Calculated properties

Q: What does HSE06 on r2SCAN+rVV10 geometries give for Sc-doped polar orthorhombic HfO2 (Pca2₁) with Sc on 12.5% of cation sites and charge-compensating vacancies on 3.12% of O sites (Hf28Sc4O62 SQS supercell, one configuration, matched to the polar phase's (001) plane at -2% biaxial strain, own lowest-energy orientation) (remark: not checked against measurements)?
A: The highest filled level relative to the polar Pca21 film's (aligned at the anions) is -0.10 eV and the lowest empty level relative to the polar Pca21 film's (aligned at the anions) is -0.09 eV.

Q: What does HSE06 on r2SCAN+rVV10 geometries give for tetragonal HfO2 in P42/nmc with non-compensating O vacancies at 3.12% of the O sites (epitaxially constrained to the polar phase's +2% biaxially strained (111) plane, in its own most stable orientation, Hf32O62 cell) (remark: not checked against measurements; the tetragonal cell is distorted, and is tetragonal only on average)?
A: The highest filled level relative to the polar Pca21 film's (aligned at the anions) is 0.16 eV and the lowest empty level relative to the polar Pca21 film's (aligned at the anions) is 0.16 eV.

Q: What does HSE06 on r2SCAN+rVV10 geometries give for Sn-doped monoclinic HfO2 (P21/c) with 6.25% of cation sites substituted (Hf30Sn2O64 SQS supercell, one configuration, matched to the polar phase's (111) plane at 0% biaxial strain, own lowest-energy orientation) (remark: not checked against measurements; the monoclinic phase is strongly distorted)?
A: The highest filled level relative to the polar Pca21 film's (aligned at the anions) is -0.14 eV and the lowest empty level relative to the polar Pca21 film's (aligned at the anions) is 0.06 eV.

Q: What does HSE06 on r2SCAN+rVV10 geometries give for Sc-doped polar orthorhombic Hf0.5Zr0.5O2 (Pca2₁) with Sc on 12.5% of cation sites and charge-compensating vacancies on 3.12% of O sites (Hf14Zr14Sc4O62 SQS supercell, one configuration, matched to the polar phase's (001) plane at 0% biaxial strain, own lowest-energy orientation) (remark: not checked against measurements)?
A: The highest filled level relative to the polar Pca21 film's (aligned at the anions) is 0.00 eV and the lowest empty level relative to the polar Pca21 film's (aligned at the anions) is 0.00 eV.